First-principles data

## YbRu2P2 in I4/mmm, neutral ruthenium-on-phosphorus antisite, supercell size: 25 atoms
MS-B86bl results
density of states within about 0.4 eV of the Fermi level: 0.542 states/eV per atom